Simulation summary

Cu2As (100) (space group P4/nmm), 3.7 Å film by DFT-PBE → work function Φ 4.87 eV
HfTi2N3 (010) (space group C2/c), 4.6 Å film by DFT-PBEsol → work function Φ 3.34 eV
Li4Ag2PbBi (11-20) (space group R3m), 11.8 Å film by PBE+D3 → work function Φ 3.93 eV
Mo2Ga5 (100) (space group P4/mbm), 9.1 Å film by DFT-PBE → work function Φ 4.41 eV
O1-CoO2 (space group P-3m1), free-standing 2D crystal, 2 layers by PBE+D3(BJ) → work function Φ 7.64 eV
AgCuAl2 (110) (space group P4mm), 9.9 Å film by DFT-PBE → work function Φ 4.37 eV
PbGe (space group F-43m), (110) surface, 9.1 Å film by DFT-PBE → work function Φ 4.31 eV
tetragonal rutile VO2 (100), 4.5 Å film by r²SCAN+rVV10 → work function Φ 5.69 eV [measured: VO2 (P21/c): work function = 4.81 eV]
TiWRu2 (110) (space group P4/mmm), 8.4 Å film by DFT-PBE → work function Φ 4.60 eV
CoNiSi4 (101) (space group P4/mmm), 12.3 Å film by DFT-PBE → work function Φ 4.99 eV
PtNiGe2 (space group P21/m), (010) surface, 7.2 Å film by DFT-PBE → work function Φ 4.64 eV
CoTiO3 (space group R-3), (0001) surface, 13.8 Å film by DFT-PBEsol → work function Φ 4.77 eV
TiVSi4 (space group Amm2), (010) surface, 6.9 Å film by WC → work function Φ 4.52 eV
TiAl2, (010)-oriented film, about 12 Å thick by DFT-PBE → work function Φ 4.25 eV
Cu, (001)-oriented film, about 11 Å thick by DFT-PBE → work function Φ 4.46 eV
Ti2O, (10-10) film, about 10 Å thick, with Co for the outermost Ti by DFT-PBE → work function Φ 3.76 eV